First-principles data

Task: estimate the transition-state theory on optB88-vdW//r²SCAN+rVV10 (no better than guessing on published processes) result for the initial uptake of tetraisopropoxohafnium with no inhibitor on clean Cu(111) versus β-Si₃N₄(0001) with surface densities of 6.0 nm⁻² OH and 6.0 nm⁻² NH (precursor at 10 Pa) (remark: r2SCAN+rVV10 missed its lab check on sticking probabilities; first steps on ideal surfaces, not a film's selectivity; the slab has a lower form; this approach missed its lab check on selectivity; uptake on Cu(111) may be too high).
Answer: lg of the uptake rate on Cu(111) relative to that on hydroxylated Si₃N₄, at 250 °C -0.1 and lg of the uptake rate on Cu(111) relative to that on hydroxylated Si₃N₄, at 350 °C -0.8